Calculated properties

* ordered ScTe₀.₅Se₀.₅ (#160): DFT-r2SCAN formation energy -1.57 eV atom⁻¹
* BaO₅Zn₄ (#38): DFT-r2SCAN formation energy -1.85 eV atom⁻¹
* TlCrTe2 (Fd-3m): r2SCAN+rVV10 formation energy -0.37 eV atom⁻¹
* AuInMgS₂ (#99): r2SCAN+rVV10 formation energy -0.79 eV atom⁻¹
* C₆CrGa₅Nb₁₂ (#38): DFT-r2SCAN formation energy -0.54 eV atom⁻¹
* Sb₃ScTe₆ (#12): r2SCAN+rVV10 formation energy -0.45 eV atom⁻¹
* F₂Ru₃Se₅ (#4): r2SCAN+rVV10 formation energy -0.86 eV atom⁻¹
* FeMnPt₂ (#123): DFT-r2SCAN formation energy -0.51 eV atom⁻¹
* Be₂MgN₄W (#121): r2SCAN+rVV10 formation energy -0.95 eV atom⁻¹
* V2O5 (Cmm2), no spin: r2SCAN+rVV10 formation energy -2.48 eV atom⁻¹ [observed: V2O5 (Pmmn): formation enthalpy -1558 kJ/mol (298 K)]
* Si₂V (#139): DFT-r2SCAN formation energy -0.39 eV atom⁻¹ [observed: Si2V (hexagonal, P6222): formation enthalpy -122.2 kJ/mol (298 K)]
* Cu₂O₆W (#136): r2SCAN+U formation energy -1.18 eV atom⁻¹
* AuLaS (#194): r2SCAN+rVV10 formation energy -1.58 eV atom⁻¹
* Cd₂Sn₇ (#215): r2SCAN+rVV10 formation energy 0.12 eV atom⁻¹
* As₂MgSn₂ (#166): DFT-r2SCAN formation energy -0.26 eV atom⁻¹
* ordered ZnSe₀.₅S₀.₅ (#29): r2SCAN+rVV10 formation energy -0.89 eV atom⁻¹
* Sb₂Se₅W (#143): r2SCAN+rVV10 formation energy -0.37 eV atom⁻¹
* O₂TeZn₃ (#1): r2SCAN+rVV10 formation energy -1.21 eV atom⁻¹
* PdGaS3 (Pnnm): r2SCAN+rVV10 formation energy -0.56 eV atom⁻¹
* Rb4AuInSn3 (Cc): DFT-r2SCAN formation energy -0.38 eV atom⁻¹
* As₂Cs₂Ni (#63): DFT-r2SCAN formation energy -0.31 eV atom⁻¹
* BeMgS₃Zn (#33): r2SCAN+rVV10 formation energy -1.25 eV atom⁻¹
* AlMo₂N₅ (#147), spin polarization neglected: DFT-r2SCAN formation energy -0.65 eV atom⁻¹
* N₄Sr₂TiZn₂ (#2): DFT-r2SCAN formation energy -0.93 eV atom⁻¹